DFT results

compound & symmetry & system & theory & ΔH$_{sol}$(Pd on B site) [eV] & ΔH$_{sol}$(Pd on B site) at saturation [eV] & volume change per Pd atom substituting for B [Å^3] \\
\hline
Nb3B4 & Immm & dilute Pd solute & DFT (r2SCAN) & 2.65 & 2.91 & 13.5 \\